Simulation summary

## 3C-SiC (space group F-43m), Cu on Si's site, 3C polytype, charge +1, spin 1, about C3v symmetry, nucleus: Si with 4 C at 1.87 to 1.89 Å, 3.11 Å from the atom with the most spin, mean of 6 alike
PBEsol on HSE06 geometries results
spin density integrated over the atom's Voronoi cell: 0.015 electrons

## C (space group Fd-3m), Be on C's site next to Be on C's site, charge 0, spin 1, about C3v symmetry, nucleus: C with 3 C at 1.50 to 1.57 Å and 1 Be at 1.60 Å, 2.99 Å from the atom with the most spin, mean of 3 alike
r²SCAN on HSE06 geometries results
spin density integrated over the atom's Voronoi cell: 0.073 electrons